Formula; Space group; System; Theory; Remark; Surface formation energy [J/m²]
ruthenium boride Ru₂B; #187; (0001) face; r²SCAN; -; 2.80
Cu2Mo4O13; P-1; (111) surface; r²SCAN; -; 0.33
magnesium titanium nitride MgTi₃N; #221; (211) face; r²SCAN; -; 2.26
BaMgPt; P4/nmm; (001) surface; r²SCAN; -; 0.21
CuBe2; Fd-3m; (311) surface; r²SCAN; -; 2.43
intermetallic Ni₂PtGa₃(001) surface; #65; non-spin-polarized; PBEsol; -; 1.44
Zr3P; P42/n; (111) surface; r²SCAN; -; 1.87
NaAlO2; Cm; (110) surface; r²SCAN; may be polar; 1.40
MgAlSbSe; R3m; (01-18) surface; r2SCAN+rVV10; -; 0.66
MgV3O6; P1; (-121) surface; r2SCAN+U+rVV10; -; 1.20
tungsten molybdenum carbide W₂Mo₂C₃; #31; (001) face; r²SCAN; -; 3.26
intermetallic Zr₃Ti₄Al₁₃(100) surface; #123; -; r²SCAN; -; 1.70